LDA gives rock-salt GeSe (Fm-3m) an E − E(Pmma) of -139.5 meV atom⁻¹.